Simulation summary

formula, space group, system, lab value, functional, remark, surface energy [J m-2]
hexagonal Ta2NbN3(10-10), #189, 17.7 Å thick, -, PET-OMAD-S (machine-learned potential), -, 3.1
wurtzite cadmium(II) telluride(10-10), -, 15.8 Å thick, -, MS2, doubtful: it includes the strain energy of another functional's geometry, 0.2
L12 Pd3Sn, Pm-3m, "(111) surface, 9.3 Å film", -, RPBE, -, 0.9
rhombohedral PdAu(11-20), #166, 7.1 Å thick, -, EAM (force field), -, 1.4
cubic elemental iron (Fe), #225, "(001)-oriented surface, 5.1 Å thick", "Fe (phase not stated): mean surface energy 2 J/m² (solid, at elevated temperature)", PET-OMat-S (machine-learned potential), -, 2.5
ilmenite-type magnesium metasilicate(0001), -, 13.7 Å thick, -, GGA-PBEsol, doubtful: it includes the strain energy of another functional's geometry, 1.1
orthorhombic AlBN2(010), #26, 20.1 Å thick, -, GGA-PBEsol, -, 2.9
monoclinic lanthanum orthotantalate (LaTaO4), #13, "(010)-oriented surface, 5.7 Å thick", -, r2SCAN+D3(BJ)-ATM, -, 0.8
omega-phase titanium(10-10), -, 14.5 Å thick, Ti (phase not stated): mean surface energy 1.69 J/m² (at melting point), WC, doubtful: it includes the strain energy of another functional's geometry, 2.5
hexagonal HfMoN2(11-20), #187, 4.4 Å thick, -, GGA-PBE, -, 2.2
monoclinic copper difluoride(001), #14, 7.0 Å thick, -, GGA-PBE, -, 0.5
trigonal CdZn2Te3(11-20), #156, 6.5 Å thick, -, SevenNet-0 (machine-learned potential), -, 0.2
B2 CoAl, Pm-3m, "(110) surface, 12.1 Å film", -, EAM (force field), -, 2.8
orthorhombic palladium monosilicide(010), -, 5.1 Å thick, -, PET-OMat-S (machine-learned potential), -, 1.2
orthorhombic TiW2(100), #69, 7.9 Å thick, -, SevenNet-l3i5 (machine-learned potential), -, 3.8
Fe2P-type dipalladium silicide(10-10), -, 11.2 Å thick, -, GGA-PBEsol, -, 1.7